Within r²SCAN-D4//ωB97X-D3(BJ), gaseous IrFCl⁻ (triplet, anion of: chlorofluoroiridium) (remark: the singlet is spin-contaminated, so the true gap is probably about twice this) is found to have a ΔE(triplet → singlet) excluding zero-point energy of 0.39 eV. Within ωB97M-V//ωB97X-D3(BJ), gaseous TiCl(NH2)2⁻ (triplet, anion of: diamidochlorotitanium) (remark: the singlet is spin-contaminated, so the true gap may differ much; a ground state's spin is unsure) is found to have a ΔE(triplet → singlet) excluding zero-point energy of 0.13 eV. Within ωB97M-V//ωB97X-D3(BJ), gaseous IrF2Cl2⁻ (triplet, anion of: dichlorodifluoroiridium) (remark: the singlet is spin-contaminated, so the true gap is probably about twice this) is found to have a ΔE(triplet → singlet) excluding zero-point energy of 0.36 eV. Within r²SCAN-D4//ωB97X-D3(BJ), gaseous RuMe3⁺ (triplet, cation of: trimethylruthenium) (remark: the singlet is spin-contaminated, so the true gap is probably about twice this) is found to have a ΔE(triplet → singlet) excluding zero-point energy of 0.33 eV.